First-principles data

transition-state theory on optB88-vdW//r2SCAN+rVV10 (no better than guessing on published processes) gives the initial uptake of HfCl4 after the inhibitor acetic acid (100 Pa; a full layer wherever it stays) on bare Cu(111) versus AlN(0001), with NH2 on three in four of the top Al atoms and NH3 on the rest (precursor pressure of 10 Pa) (remark: r2SCAN+rVV10 missed its lab check on sticking probabilities; first steps on ideal surfaces, not a film's selectivity; this approach missed its lab check on selectivity; uptake on Cu(111) is rough) a log10 of the Cu(111)/AlN uptake rate ratio at 150 °C of 0.0 and a log10 of the Cu(111)/AlN uptake rate ratio at 250 °C of 0.3.